Relaxed structures from a DFT study of a free-standing (0001) film of 7 cation layers cut from wurtzite (P63mc) ZnO; 2×2 cell, with 2 × (OH⁻ added on the positive face and H⁺ added on the negative face), doped with 1 Ca for Zn per 36 Å² cell

They can include metastable forms, forms that only their symmetry keeps from distorting, and reference structures, such as a clean host or a free molecule. Many lattices were held, and may come from another functional. Learned potentials proposed many of the starting structures, and made any amorphous part.

A film (1 Ca, 4 H, 30 O and 27 Zn atoms), relaxed in r2SCAN+rVV10:
62
Lattice="6.4613 0 0 3.2307 5.5957 0 0 0 33.7" pbc="T T F"
H 6.444 1.935 7.007
H 4.832 4.732 7.006
O 3.208 1.929 7.948
O 8.052 4.727 7.95
O 6.427 1.924 7.971
O 4.812 4.721 7.97
Zn 4.704 0.929 8.556
Zn 1.686 1.052 8.625
Zn 3.089 3.726 8.552
Zn 6.531 3.849 8.627
O 3.188 3.781 10.549
O 1.557 0.975 10.56
O 4.804 0.984 10.553
O 6.403 3.772 10.563
Zn 3.194 1.92 11.194
Zn 6.4 1.904 11.217
Zn 4.783 4.704 11.213
Zn 8.042 4.716 11.193
O 3.182 1.911 13.162
O 6.418 1.909 13.177
O 4.8 4.71 13.172
O 8.03 4.707 13.161
Zn 1.575 0.978 13.82
Zn 4.795 0.976 13.805
Zn 3.183 3.775 13.81
Zn 6.417 3.779 13.809
O 1.581 0.973 15.786
O 4.8 0.974 15.768
O 3.191 3.775 15.773
O 6.417 3.776 15.771
Zn 3.196 1.915 16.426
Zn 6.416 1.908 16.398
Zn 4.805 4.7 16.431
Zn 8.034 4.705 16.41
O 3.207 1.926 18.391
O 6.418 1.908 18.357
O 4.809 4.693 18.398
O 8.034 4.704 18.371
Zn 1.576 0.985 18.977
Zn 4.82 0.968 19.021
Zn 6.437 3.758 19.031
Zn 3.176 3.79 19.054
O 1.585 0.992 20.93
O 4.825 0.955 20.981
O 6.443 3.733 20.998
O 3.153 3.821 21.029
Zn 4.843 4.731 21.53
Zn 3.207 1.902 21.556
Zn 6.436 1.863 21.695
Zn 7.97 4.739 21.732
O 3.219 1.977 23.493
O 4.861 4.723 23.493
O 6.509 1.793 23.627
Zn 3.213 3.84 23.795
O 7.965 4.671 23.757
Zn 1.676 0.976 24.222
Zn 6.366 3.664 24.283
Ca 4.697 1.104 24.896
O 2.622 0.588 25.903
O 5.446 3.019 25.89
H 5.311 3.778 26.464
H 2.258 0.991 26.694

A film (1 Ca, 4 H, 30 O and 27 Zn atoms), relaxed in r2SCAN+rVV10:
62
Lattice="6.4613 0 0 3.2307 5.5957 0 0 0 33.7" pbc="T T F"
H 6.501 1.924 7.02
H 4.886 4.719 7.021
O 3.262 1.919 7.964
O 6.482 1.912 7.983
O 4.867 4.71 7.984
O 8.107 4.716 7.968
Zn 4.759 0.919 8.569
Zn 1.74 1.04 8.638
Zn 3.144 3.715 8.57
Zn 6.585 3.836 8.641
O 1.615 0.964 10.574
O 4.863 0.976 10.566
O 3.249 3.772 10.567
O 6.462 3.761 10.578
Zn 3.252 1.909 11.207
Zn 6.46 1.893 11.234
Zn 4.845 4.693 11.232
Zn 8.1 4.709 11.205
O 3.24 1.9 13.176
O 6.475 1.9 13.193
O 4.859 4.704 13.191
O 8.089 4.702 13.174
Zn 1.631 0.972 13.839
Zn 4.852 0.968 13.828
Zn 3.239 3.765 13.82
Zn 6.478 3.769 13.821
O 1.633 0.975 15.807
O 4.858 0.974 15.794
O 3.248 3.768 15.784
O 6.481 3.772 15.783
Zn 6.472 1.912 16.436
Zn 4.864 4.695 16.429
Zn 8.096 4.699 16.429
Zn 3.25 1.913 16.45
O 3.259 1.928 18.421
O 6.472 1.927 18.402
O 4.878 4.691 18.391
O 8.108 4.699 18.389
Zn 1.628 0.966 18.991
Zn 4.872 0.958 19.036
Zn 3.259 3.803 19.08
Zn 6.499 3.793 19.072
O 1.612 0.947 20.943
O 4.866 0.925 20.999
O 6.523 3.811 21.041
O 3.267 3.823 21.054
Zn 3.231 1.902 21.481
Zn 6.479 1.914 21.574
Zn 4.912 4.729 21.722
Zn 8.114 4.706 21.816
O 3.165 1.876 23.414
O 6.434 1.864 23.496
O 4.92 4.758 23.701
O 8.203 4.733 23.856
Zn 4.794 1.068 24.124
Zn 1.586 1.017 24.189
Zn 3.377 3.669 24.164
Ca 6.5 3.572 24.867
O 4.533 2.566 25.637
O 1.595 2.056 25.902
H 3.765 2.311 26.167
H 1.272 1.594 26.68

A film (1 Ca, 4 H, 30 O and 27 Zn atoms), relaxed in r2SCAN+rVV10:
62
Lattice="6.4613 0 0 3.2307 5.5957 0 0 0 33.6" pbc="T T F"
H 6.488 1.903 6.998
H 4.894 4.708 6.994
O 3.245 1.889 7.937
O 8.085 4.693 7.939
O 6.467 1.889 7.962
O 4.855 4.688 7.958
Zn 4.746 0.895 8.546
Zn 3.128 3.692 8.521
Zn 1.722 1.017 8.62
Zn 6.569 3.811 8.624
O 4.856 0.956 10.543
O 3.236 3.751 10.516
O 1.601 0.944 10.556
O 6.449 3.736 10.561
Zn 3.242 1.897 11.169
Zn 6.448 1.871 11.231
Zn 4.823 4.668 11.198
Zn 8.095 4.684 11.168
O 3.227 1.896 13.136
O 8.092 4.673 13.134
O 6.46 1.88 13.199
O 4.827 4.673 13.153
Zn 1.638 0.94 13.796
Zn 4.818 0.935 13.789
Zn 3.225 3.741 13.83
Zn 6.464 3.774 13.778
O 1.713 0.898 15.744
O 4.746 0.896 15.739
O 6.462 3.873 15.72
O 3.23 3.742 15.817
Zn 4.857 4.686 16.44
Zn 8.065 4.687 16.443
Zn 3.231 1.868 16.466
Ca 6.458 1.901 16.577
O 4.853 4.651 18.43
O 8.073 4.652 18.431
O 3.233 1.874 18.46
O 6.463 1.885 18.776
Zn 3.233 3.753 19.138
Zn 1.65 0.891 19.163
Zn 4.814 0.892 19.165
Zn 6.463 3.803 19.231
O 1.637 0.861 21.112
O 4.827 0.86 21.114
O 3.232 3.771 21.12
O 6.463 3.789 21.19
Zn 3.231 1.872 21.644
Zn 6.462 1.855 21.585
Zn 4.836 4.649 21.923
Zn 8.089 4.648 21.923
O 6.462 1.842 23.53
O 3.231 1.845 23.568
O 4.839 4.687 23.93
O 8.085 4.686 23.93
Zn 1.608 1.016 24.243
Zn 4.854 1.016 24.242
Zn 6.462 3.561 24.518
Zn 3.231 3.562 24.553
O 1.607 2.575 25.655
O 4.855 2.575 25.655
H 1.59 2.435 26.606
H 4.87 2.435 26.605

A film (1 Ca, 4 H, 30 O and 27 Zn atoms), relaxed in r2SCAN+rVV10:
62
Lattice="6.4613 0 0 3.2307 5.5957 0 0 0 33.6" pbc="T T F"
H 6.517 1.905 6.988
H 4.875 4.684 6.996
O 3.243 1.885 7.932
O 8.094 4.672 7.934
O 6.475 1.879 7.951
O 4.855 4.674 7.959
Zn 4.748 0.882 8.509
Zn 3.135 3.681 8.547
Zn 1.727 1.001 8.616
Zn 6.571 3.802 8.62
O 4.857 0.945 10.504
O 3.245 3.743 10.544
O 1.608 0.927 10.553
O 6.45 3.733 10.557
Zn 3.255 1.872 11.164
Zn 6.443 1.858 11.191
Zn 4.836 4.663 11.231
Zn 8.092 4.69 11.163
O 3.251 1.857 13.13
O 6.448 1.858 13.146
O 8.079 4.694 13.129
O 4.849 4.671 13.201
Zn 4.846 0.939 13.844
Zn 1.623 0.971 13.788
Zn 3.203 3.718 13.77
Zn 6.494 3.723 13.774
O 1.618 1.06 15.736
O 3.118 3.666 15.712
O 6.576 3.668 15.716
O 4.847 0.942 15.835
Zn 8.079 4.647 16.444
Zn 3.213 1.884 16.467
Zn 6.482 1.884 16.465
Ca 4.846 4.653 16.517
O 8.077 4.655 18.43
O 3.224 1.898 18.459
O 6.468 1.898 18.457
O 4.846 4.657 18.699
Zn 4.846 0.929 19.067
Zn 1.615 0.956 19.151
Zn 3.198 3.751 19.217
Zn 6.494 3.751 19.216
O 4.845 0.89 21.036
O 1.614 0.917 21.104
O 3.212 3.779 21.183
O 6.478 3.779 21.182
Zn 3.245 1.867 21.635
Zn 6.444 1.867 21.636
Zn 4.845 4.677 21.87
Zn 8.076 4.69 21.916
O 3.237 1.832 23.56
O 6.451 1.832 23.561
O 4.845 4.687 23.896
O 8.075 4.697 23.924
Zn 1.614 1.011 24.242
Zn 4.844 1.016 24.284
Zn 3.231 3.569 24.513
Zn 6.458 3.569 24.514
O 1.613 2.58 25.643
O 4.843 2.593 25.659
H 1.611 2.449 26.594
H 4.842 2.474 26.612

A film (1 Ca, 4 H, 30 O and 27 Zn atoms), relaxed in r2SCAN+rVV10:
62
Lattice="6.4613 0 0 3.2307 5.5957 0 0 0 33.6" pbc="T T F"
H 3.336 1.269 6.984
H 5.595 4.924 7.049
O 5.076 4.783 7.845
O 3.239 1.656 7.858
O 7.942 4.73 7.962
O 6.429 1.871 8.206
Ca 3.264 3.752 8.49
Zn 4.922 0.837 8.735
Zn 1.552 0.978 8.704
Zn 6.59 3.685 8.753
O 1.624 0.927 10.66
O 4.811 0.941 10.711
O 3.22 3.738 10.722
O 6.437 3.747 10.723
Zn 6.447 1.864 11.316
Zn 3.216 1.88 11.374
Zn 4.828 4.669 11.375
Zn 8.065 4.67 11.361
O 3.21 1.869 13.33
O 6.449 1.867 13.292
O 4.83 4.68 13.33
O 8.059 4.675 13.325
Zn 6.446 3.729 13.947
Zn 1.592 0.946 13.981
Zn 4.836 0.944 13.962
Zn 3.213 3.739 13.956
O 1.593 0.947 15.943
O 4.828 0.947 15.93
O 3.211 3.74 15.918
O 6.441 3.738 15.911
Zn 3.213 1.884 16.577
Zn 6.439 1.886 16.582
Zn 4.828 4.666 16.559
Zn 8.055 4.668 16.555
O 3.207 1.895 18.545
O 6.436 1.895 18.549
O 4.823 4.66 18.518
O 8.052 4.661 18.515
Zn 1.592 0.926 19.143
Zn 4.821 0.925 19.144
Zn 3.206 3.768 19.204
Zn 6.438 3.769 19.208
O 1.585 0.893 21.1
O 4.816 0.892 21.101
O 3.201 3.787 21.175
O 6.432 3.787 21.177
Zn 3.2 1.874 21.638
Zn 6.431 1.874 21.638
Zn 4.816 4.675 21.914
Zn 8.047 4.675 21.915
O 3.201 1.849 23.567
O 6.432 1.849 23.567
O 4.816 4.701 23.928
O 8.047 4.701 23.928
Zn 1.586 1.027 24.266
Zn 4.816 1.027 24.265
Zn 3.201 3.578 24.535
Zn 6.432 3.578 24.534
O 1.585 2.594 25.664
O 4.816 2.594 25.664
H 1.585 2.461 26.616
H 4.816 2.462 26.616

A film (1 Ca, 4 H, 30 O and 27 Zn atoms), relaxed in r2SCAN+rVV10:
62
Lattice="6.4613 0 0 3.2307 5.5957 0 0 0 33.4" pbc="T T F"
H 6.495 1.896 6.998
H 5.859 5.252 6.977
O 5.223 4.887 7.61
O 3.259 1.803 7.755
O 8.03 4.727 7.758
O 6.466 1.876 7.963
Ca 3.408 3.84 8.253
Zn 4.726 0.87 8.479
Zn 1.768 1.07 8.588
Zn 6.649 3.806 8.594
O 1.586 0.922 10.507
O 4.824 0.926 10.483
O 3.231 3.735 10.533
O 6.432 3.719 10.512
Zn 3.227 1.879 11.148
Zn 8.084 4.662 11.147
Zn 6.42 1.845 11.157
Zn 4.82 4.656 11.194
O 3.211 1.855 13.118
O 6.442 1.855 13.119
O 4.835 4.666 13.147
O 8.057 4.662 13.117
Zn 1.599 0.938 13.784
Zn 4.824 0.928 13.774
Zn 3.21 3.722 13.754
Zn 6.452 3.721 13.762
O 1.594 0.928 15.749
O 4.825 0.926 15.741
O 3.21 3.717 15.719
O 6.443 3.716 15.724
Zn 3.212 1.864 16.391
Zn 6.438 1.862 16.393
Zn 4.826 4.645 16.36
Zn 8.058 4.646 16.363
O 4.821 4.633 18.322
O 8.052 4.633 18.323
O 3.207 1.868 18.358
O 6.436 1.867 18.36
Zn 1.591 0.896 18.952
Zn 4.821 0.896 18.955
Zn 3.207 3.742 19.016
Zn 6.437 3.742 19.015
O 1.586 0.86 20.908
O 4.816 0.86 20.91
O 3.201 3.757 20.985
O 6.432 3.757 20.985
Zn 3.201 1.843 21.444
Zn 6.432 1.843 21.444
Zn 4.817 4.644 21.725
Zn 8.047 4.643 21.726
O 3.194 1.818 23.373
O 6.425 1.818 23.373
O 4.81 4.67 23.737
O 8.041 4.67 23.738
Zn 1.578 0.995 24.072
Zn 4.809 0.996 24.071
Zn 3.194 3.546 24.342
Zn 6.425 3.546 24.342
O 1.579 2.561 25.472
O 4.809 2.561 25.471
H 1.58 2.428 26.423
H 4.811 2.428 26.423
